Simulation summary

ωB97M-V/SMD//B3LYP-D4 run on Si–N bond-breaking reaction of SiF3-N(SiH3)2 (a cluster representing silicon nitride) with F⁻ and NH4⁺ in water, 3 further explicit waters, etchant at 1 mol/L, its parts already together, associative path (remark: this method missed its lab check) finished: complexation free energy at 25 °C (reactant complex minus separated reactants) = 31.0 kJ/mol, Gibbs free energy of the first intermediate (adduct) relative to the separated reactants at 25 °C = -35.3 kJ/mol, G(TS2) − ΣG(isolated reactants) for the Si–O bond-forming step at 25 °C = -9.7 kJ/mol, Gibbs energy ΔG of the 2nd intermediate (addition complex) relative to the infinitely separated reactants at 25 °C = -14.4 kJ/mol, G_rel of the 3rd TS (H transfer, T = 25 °C, zero at separated reactants) = 4.2 kJ/mol, Int3 adduct free energy vs. free reactants (25 °C) = -7.4 kJ/mol
ωB97M-V/C-PCM//B3LYP-D4 run on In–O cleavage of [In(OH)3-OSi(OH)3]⁻(aq) by OH⁻(aq) (In silicate cluster model), 3 further explicit waters, etchant at 1 mol/L, hydrolysis (remark: this method missed its lab check; continuum solvation is poor at so high a charge; includes the metal's uptake of water; the metal may hold too few waters; forms with a further bridge, which can be much lower, were left out) finished: complexation free energy at 25 °C (reactant complex minus separated reactants) = -21.8 kJ/mol, ΔG‡ (In–O cleavage, 25 °C, vs. separated reactants) = 13.8 kJ/mol, ΔG_PC relative to isolated reactants (T = 25 °C) = 8.4 kJ/mol
r2SCAN-D4/SMD//B3LYP-D4 run on breaking of the Si-N bond by OH⁻(aq) in SiN_x modeled as the cluster Si(OH)3-NHSi(OH)3, 3 further explicit waters, etchant at 1 mol/L, associative path (remark: this method missed its lab check) finished: complexation free energy at 25 °C (reactant complex minus separated reactants) = -24.0 kJ/mol, first transition-state free energy with respect to infinitely separated reactants (silicon–oxygen bond formation and hydrogen transfer, 25 °C) = 24.2 kJ/mol, Gibbs free energy of the first intermediate (adduct) relative to the separated reactants at 25 °C = -0.1 kJ/mol, Gibbs free energy change from the isolated reactants to the second transition state (hydrogen transfer) at 25 °C = 18.0 kJ/mol, Gibbs energy ΔG of the 2nd intermediate (addition complex) relative to the infinitely separated reactants at 25 °C = -17.8 kJ/mol, TS3 free energy vs. free reactants (Si-N bond rupture, 25 °C) = -16.5 kJ/mol
PBE0-D3(BJ)/SMD//B3LYP-D4 run on the aqueous cleavage of the Si-Si bond of Si(SiH3)(OH)F-SiH3 (a cluster model of silicon) by HF2⁻, 3 further explicit waters, etchant at 1 mol/L, associative path (remark: this method missed its lab check) finished: complexation free energy at 25 °C (reactant complex minus separated reactants) = 16.9 kJ/mol, first transition-state free energy with respect to infinitely separated reactants (silicon–fluorine bond formation and hydrogen transfer, 25 °C) = 27.9 kJ/mol, Gibbs free energy of the first intermediate (adduct) relative to the separated reactants at 25 °C = 12.7 kJ/mol, G_rel of the second TS (Si–Si bond rupture, 25 °C, zero at the isolated reactants) = 55.3 kJ/mol, ΔG of the second intermediate vs. separated reactants (bond broken, new group bound to the center, 25 °C) = 45.5 kJ/mol, G_rel of the 3rd TS (2 H transfers, T = 25 °C, separated reactants as reference) = 45.4 kJ/mol
r2SCAN-D4/SMD//B3LYP-D4 run on Ge-Ge bond cleavage by HF in the germanium cluster model GeH(GeH3)F-GeH3 in water, 3 further explicit waters, etchant at 1 mol/L, associative path (remark: this method missed its lab check) finished: complexation free energy at 25 °C (reactant complex minus separated reactants) = 22.5 kJ/mol, Gibbs free energy of the first intermediate (adduct) relative to the separated reactants at 25 °C = 36.6 kJ/mol, ΔG of the second intermediate vs. separated reactants (bond broken, new group bound to the center, 25 °C) = 139.2 kJ/mol, ΔG_PC relative to isolated reactants (T = 25 °C) = 17.3 kJ/mol
LC-ωPBE-D3(BJ)/SMD//B3LYP-D4 run on Ge–Ge oxidation in Ge(GeH3)(OH)2–GeH3 (Ge cluster model) by CH3CO3H(aq), 3 further explicit waters, etchant at 1 mol/L, multistep oxidation (remark: this method missed its lab check) finished: complexation free energy at 25 °C (reactant complex minus separated reactants) = 14.9 kJ/mol, free energy of TS1 with respect to the isolated reactants at 25 °C (Ge–O formation with 2 H transfers) = 74.2 kJ/mol, G_rel of the intermediate (adduct, 25 °C, separated reactants as reference) = 71.8 kJ/mol, Gibbs free energy of TS2 (Ge–O bond formation, Ge–Ge and O–O bond cleavage) relative to the separated reactants at 25 °C = 136.3 kJ/mol, ΔG_PC relative to isolated reactants (T = 25 °C) = -369.3 kJ/mol
ωB97M-V/C-PCM//B3LYP-D4 run on acid hydrolysis of the Sc–O bond in the Sc2O3 cluster model Sc(OH)F(H2O)-OSc(OH)2(H2O) by aqueous H3O⁺, 3 further explicit waters, etchant at 1 mol/L, hydrolysis (remark: this method missed its lab check; includes the metal's uptake of water; the metal may hold too few waters; forms with a further bridge, which can be much lower, were left out) finished: complexation free energy at 25 °C (reactant complex minus separated reactants) = -143.3 kJ/mol, ΔG‡ (Sc–O cleavage, 25 °C, vs. separated reactants) = -68.7 kJ/mol, ΔG_PC relative to isolated reactants (T = 25 °C) = -76.5 kJ/mol
PBE0-D3(BJ)/SMD//B3LYP-D4 run on Si–O bond cleavage in Si(OH)3-OSi(OSiH3)3 (a cluster model of SiO2) by HF in aqueous solution, 3 further explicit waters, etchant at 1 mol/L, associative path (remark: this method missed its lab check) finished: complexation free energy at 25 °C (reactant complex minus separated reactants) = 15.4 kJ/mol, free energy of TS1 with respect to the isolated reactants at 25 °C (Si–F formation with 3 H transfers) = 63.0 kJ/mol, Gibbs free energy of the first intermediate (adduct) relative to the separated reactants at 25 °C = 16.5 kJ/mol, Gibbs energy ΔG of the 2nd intermediate (addition complex) relative to the infinitely separated reactants at 25 °C = 30.2 kJ/mol, free energy of the third transition state (Si-O bond breaking with hydrogen transfer) with respect to the isolated reactants at 25 °C = 45.1 kJ/mol, ΔG_PC relative to isolated reactants (T = 25 °C) = 9.5 kJ/mol